Computed values

crystal  symmetry  theory  result
Ca2 Cu7 Zn1  P-4m2  DFT (r2SCAN)  unscreened free-carrier plasma energy ħω_p 5.52 eV; minimum unscreened plasma energy over polarizations 4.49 eV; lowest plasmon frequency 8.08 eV; plasmonic figure of merit −ε′/ε″ at 633 nm 1.8; percentage of solar radiation absorbed by an opaque slab 24 %; VLT (10 nm film) 41 %
Ba2CuAgAu6  C2/m  DFT (r2SCAN)  N_5d(E<sub>F</sub>) of Ba in states/(eV·Ba atom) 0.41; N_3d(E<sub>F</sub>) of Cu in states/(eV·Cu atom) 0.095; N_4d(E<sub>F</sub>) of Ag in states/(eV·Ag atom) 0.038; N_5d(E<sub>F</sub>) of Au in states/(eV·Au atom) 0.060